CuIn5Te8 (#5) by PET-OMat-S+D3(BJ) (machine-learned potential) → formation energy -0.25 eV per atom
AuAlZr2O6 (#25) by SevenNet-0 (machine-learned potential) → formation energy -2.39 eV per atom
Ga2NAs (R3m) by MACE-MPA-0 (machine-learned potential) → formation energy -0.14 eV per atom
Cu7AuIn4 (#10) by MACE-MPA-0 (machine-learned potential) → formation energy 0.04 eV per atom